Calculated properties

DFT-PBE gives RhPt4Al3 (Pbam) a bulk modulus of 201 GPa.